We ran r2SCAN on monoclinic Ca2Mn3O8 (C2/m, #12) and found that its shear modulus is 64 GPa and its Young's modulus is 167 GPa. We ran r2SCAN on monoclinic Sr3CaIr2O9 (P21/c, #14) and found that its shear modulus is 63 GPa and its Young's modulus is 166 GPa. We ran r2SCAN on Ca2YSbO6 (R-3) and found that its shear modulus is 77 GPa and its Young's modulus is 196 GPa. When Ir16Si15As (Cm) is calculated with r2SCAN, the shear modulus is 89 GPa and the Young's modulus is 235 GPa. When Mn2Co3Ga (Cmmm) is calculated with r2SCAN, the shear modulus is 99 GPa and the Young's modulus is 248 GPa. When tetragonal CePt2In6Pb (I4/mmm, #139) is calculated with r2SCAN+rVV10, the shear modulus is 36 GPa and the Young's modulus is 94 GPa. We ran r2SCAN+rVV10 on Cu3InO6 (Cmmm) and found that its shear modulus is 76 GPa and its Young's modulus is 202 GPa. We ran r2SCAN on Hf2Ni4Cu3 (C2/m) and found that its shear modulus is 69 GPa and its Young's modulus is 184 GPa.